{"compound": "DyNiSb (100)/LaOF (001) heterostructure", "method": "r2SCAN+rVV10 with HSE06 band edges", "remark": "4f levels left out", "valence offset (film less substrate) [eV]": 4.01, "conduction offset (film less substrate) [eV]": -1.95}
{"compound": "quartz-structured SiO₂ (0001)/CuPd (110) interface", "method": "r2SCAN+rVV10 with HSE06 band edges", "electron barrier [eV]": 2.59}
{"compound": "NbPtSi/AlGaSb₂ (001) interface", "method": "r2SCAN with HSE06 band edges", "remark": "this method failed its lab check", "electron barrier [eV]": 0.55, "hole barrier [eV]": 0.29}
{"compound": "monolayer WSe2 on Sn(100)", "method": "r2SCAN+rVV10", "unrelaxed work of separation [J/m²]": 0.388, "spacing [Å]": 3.408, "work function of the contact [eV]": 4.238, "change of vacuum level on adding the sheet [eV]": 0.124}
{"compound": "Cu₂SiSe₃ (010)/BP (110) heterostructure", "method": "r2SCAN+rVV10 with HSE06 band edges", "valence offset (film less substrate) [eV]": 0.16, "conduction offset (film less substrate) [eV]": -0.38}
{"compound": "phosphorene/TiNBr van der Waals heterostructure", "method": "r2SCAN+rVV10 with HSE06 band edges", "remark": "unreliable, as it has next to no gap", "electron barrier from the lower sheet into the upper [eV]": 0.906}
{"compound": "silicon substituting for gallium at the Pd(001)/GaN(0001) interface", "system": "1.42×10¹⁴ per cm²", "method": "HSE06 hybrid DFT", "remark": "the cell has a built-in field; a lone dopant may differ; an idealized interface; the same calculation in r2SCAN failed its lab check on Si and Ge", "electron barrier [eV]": 1.13, "hole barrier [eV]": 2.06}
{"compound": "TiAl (101) covered by IrGe (011)", "method": "r2SCAN+rVV10", "work of separation [J/m²]": 3.37, "shortest distance across [Å]": 2.41, "contact potential [eV]": 0.44}
{"compound": "Pb₂ZrTiO₆ (110) [perovskite (100)] covered by VN (100)", "method": "r2SCAN+rVV10", "remark": "this method failed a lab check: work of separation", "work of separation [J/m²]": 2.42}
{"compound": "ZrSeS/PtTeS van der Waals heterostructure", "method": "HSE06 with r2SCAN's spin-orbit shift", "calculated lower sheet's gap [eV]": 1.230, "calculated upper sheet's gap [eV]": 1.376}
{"compound": "Fm-3m Cu(100) on I41/a CaZnF4(001)", "method": "r2SCAN+rVV10", "shortest distance across [Å]": 2.18, "interface dipole [eV]": 0.45}
{"compound": "interface of In₀.₆₂₅Ga₀.₃₇₅P₀.₁₈₇₅Sb₀.₈₁₂₅ with Al₀.₇₅In₀.₂₅Sb, strained to GaSb (001)", "method": "HSE06 + spin-orbit coupling", "electron barrier from the first layer into the second [eV]": 0.747, "hole barrier from the first layer into the second [eV]": 0.215, "calculated first layer's gap [eV]": 0.301, "calculated second layer's gap [eV]": 1.262}